Calculated properties

Ba4Sn3O10 (Cmce, orthorhombic) by r2SCAN meta-GGA => ΔE_f -2.4 eV/atom
K2Sc3Zr6O6N6 (Cm, monoclinic) by r2SCAN meta-GGA => ΔE_f -2.5 eV/atom
PdAuIn2 (Fm-3m) by r2SCAN meta-GGA => ΔE_f -0.3 eV/atom
ZrBe2 (P6/mmm, hexagonal) by r2SCAN+rVV10 => ΔE_f -0.2 eV/atom
Zn4TeS3 (R3m, rhombohedral) by r2SCAN meta-GGA => ΔE_f -0.8 eV/atom
Cs2UO4 (Pbam, orthorhombic) by r2SCAN+rVV10 => ΔE_f -2.8 eV/atom; vs lab value: Cs2UO4 (I4/mmm): formation enthalpy = -1928 kJ/mol (298.15 K)
kutnahorite (CaMn(CO3)2) by r2SCAN+U => ΔE_f -2.2 eV/atom
3R-NbSe2 (R3m, rhombohedral) by r2SCAN+rVV10 => ΔE_f -1.0 eV/atom